interstitial H near the interface of nitrided SiO2 on Si0.75Ge0.25(110) strained to Si, 0.5 Å into the amorphous SiO2 from interface 1, bonded to 1 N at charge +1, bonded to 1 Si at charge -1
functional: HSE06
remark: one site in one model
net magnetic moment (spin only) in charge state -1: 0.00 μB
minimum bond length at the H atom (H–Si bond), charge state -1: 1.509 Å
intrinsic atomic orbital (IAO) partial charge of H in charge state -1: -0.18 e

aluminum nitride (AlN), yttrium-vacancy pair (YAl–VN), charge +2, spin 1/2, about Cs symmetry
functional: PBEsol on HSE06 geometries
total net spin on aluminum atoms: 0.54 electrons
total net spin on nitrogen atoms: 0.27 electrons
total net spin on yttrium atoms: 0.20 electrons

substitutional Mg on one Al site 2.9 Å below the Al-terminated NiAl(100) surface
functional: r2SCAN+rVV10 on rescaled rev-vdW-DF2 geometries
remark: the same calculation in rev-vdW-DF2 missed its lab check on pure metals; the clean slab may be magnetic
E_sub (Mg replacing Al, solid Mg and Al as references): 0.86 eV

cubic La2O3 in Ia-3, B on O's site
functional: G0W0 from r2SCAN + r2SCAN relaxation energies
remark: r2SCAN misplaces the host's 4f levels; the host's gap may be too narrow; not converged with the cell's size; not checked against measurements
E(0/-1) - E_VBM: 4.40 eV

amorphous gallium-zinc oxide (1:1 Ga:Zn), O atom (bonded to 2 Ga and 1 Zn at 1.87 to 1.94 Å), defect-free, quenched sample 7
functional: HSE06 on r2SCAN geometries
remark: such values missed their lab check; a learned potential made the glass
¹⁷O quadrupole coupling constant (C_Q): -3.63 MHz

amorphous In-Ga-Zn-O (In:Ga:Zn = 1:3:6), Zn atom (bonded to 4 O; 3.98 Å from the defect) at an O vacancy (charge 0; the missing O was bonded to 1 Ga and 3 Zn; nearest metals Ga at 1.4 Å, Zn at 1.7 Å, Zn at 1.8 Å, Zn at 2.5 Å and Zn at 3.5 Å)
functional: r²SCAN
remark: such values missed their lab check; a learned potential made the glass
zinc-67 quadrupolar coupling C_Q: 13.4 MHz
asymmetry parameter η of the electric field gradient tensor: 0.59

amorphous In-Ga-Zn-O (In:Ga:Zn = 2:1:2), O atom (bonded to 3 In and 1 Zn; 3.34 Å from the defect) at interstitial H (charge +1; as a hydroxyl; nearest metals Zn at 2.5 Å, In at 2.7 Å, Zn at 2.7 Å, In at 2.8 Å and In at 3.5 Å)
functional: HSE06 on r2SCAN geometries
remark: such values missed their lab check; a learned potential made the glass; includes a lasting rearrangement of the glass
¹⁷O quadrupole coupling constant (C_Q): -2.50 MHz

wurtzite ZnO in P63mc, Ag on Zn's site next to Mg on Zn's site, charge -1, atom: Ag with 4 O at 2.28 to 2.30 Å, part of the defect
functional: r²SCAN
ground-state Bader charge of Ag: 0.54 e

hydroxylated α-Al2O3(1-102), with 4.1 terminal OH and 4.1 bridging OH per nm², etch step *Al + *OH + HCl(g) + H2O(g) → *Al-Cl + H2O(g) + H2O(g) (HCl turning OH into H2O, with H2O as the proton's relay), 1.22 nm² cell
functional: RPBE//r2SCAN+rVV10
remark: not checked against measurements; the path is probably at a poor site
energy of the separated products relative to the separated reactants: 0.07 eV
adsorbed product complex energy with respect to the isolated reactants: -0.94 eV

amorphous In-Zn oxide (In:Zn = 2:1), 13 O atoms (those within 4 Å of the defect) at an O vacancy holding one H (charge +1; as H on metal; the missing O was bonded to 3 In and 1 Zn; nearest metals Zn at 2.0 Å, In at 2.1 Å, In at 2.2 Å, In at 2.8 Å and In at 3.5 Å)
functional: r²SCAN
remark: not checked against measurements; a learned potential made the glass; without the cell's charged background, about 0.2 eV higher per unit of positive charge
average O 1s XPS binding-energy shift (initial-state approximation, referenced to the same atoms without the defect): 0.12 eV

SiO₂/relaxed Si₀.₂₅Ge₀.₇₅(001), O atom (bonded to 2 Si at 1.62 to 1.67 Å with an angle of 119°; 3.1 Å from the defect's centre; 0.4 Å into the amorphous SiO2 from the interface) at a Ge dangling bond (backed by two Si and one Ge) (charge 0; spin moment 1 μB; 1.4 Å into the Si0.25Ge0.75 from the interface) in a stack
functional: HSE06
remark: one small model of the interface; the alloy is an ordered stand-in
q_IAO(O) in the ground state: -0.90 e

gaseous Rh(acac)(C2H4)2, name: (acetylacetonato)bis(ethylene)rhodium
functional: binary-encounter-Bethe (BEB) theory on Hartree-Fock orbitals with an ωB97M-V threshold
remark: not checked against measurements
total electron-impact ionization cross section at 8 eV: 0.0929 Å²